Simulation summary

compound; space group; method; remark; formation energy [eV per atom]
K2CaZrS4; P2/m, no. 10; BEEF-vdW; -; -1.74
In2B2PSb3; P3m1; r2SCAN meta-GGA; -; 0.22
TiNbCN; Pmm2, no. 25; r2SCAN+SOC; -; -0.82
TiTa2Nb3N6; P3m1, no. 156; WC; doubtful: it includes the strain energy of another functional's geometry; -1.61
BeHg4Se5; I-4; r2SCAN+D4; doubtful: it includes the strain energy of another functional's geometry; -0.36
LaGaOS2; Pbcm, no. 57; PBEsol+D3(BJ); doubtful: it includes the strain energy of another functional's geometry; -2.07
CoNi3; R-3m, no. 166; DFT-LDA; doubtful: it includes the strain energy of another functional's geometry; 0.02
TiAuNiAl; F-43m, no. 216; r2SCAN+rVV10; -; -0.48
Al6SbAs5; Cm; BEEF-vdW; -; -0.18
In4NSbPAs; Cm; mBEEF; -; -0.08
Ag2MgGeSe2Te2; C2, no. 5; r2SCAN+SOC; -; -0.41
Ga3PAs2; Cmc21, no. 36; PET-OMat-S (machine-learned potential); -; -0.35
Y3AuZn2; P4/mmm, no. 123; MACE-MPA-0 (machine-learned potential); -; -0.54
Pb5Si3; Pm, no. 6; r2SCAN+SOC; doubtful: it includes the strain energy of another functional's geometry; 0.40
TaNbRu2; Imma; DFT-LDA; doubtful: it includes the strain energy of another functional's geometry; -0.23
TiIrRuGe; I-4m2, no. 119; r2SCAN meta-GGA; -; -0.67
ScAuZnAl; F-43m; PBEsol+SOC; -; -0.58
ordered CsMg0.5Cd0.5As0.5P0.5; I212121, no. 24; WC; doubtful: it includes the strain energy of another functional's geometry; -0.66
HfTi2O6; P-31m, no. 162; r2SCAN meta-GGA; -; -3.45
VZrCrRu; P4mm, no. 99; RPA@PBEsol; doubtful: it includes the strain energy of another functional's geometry; -0.18
Be2CdS2Se; Cmc21, no. 36; r2SCAN meta-GGA; -; -1.01
Hf2Ir; I4/mcm, no. 140; PET-MAD-S 1.6 (machine-learned potential); -; -0.76
CoAsO4; C2/m, no. 12; r2SCAN+rVV10; -; -1.31
MgLaPt2Al2; P-3m1, no. 164; r2SCAN+rVV10; -; -1.02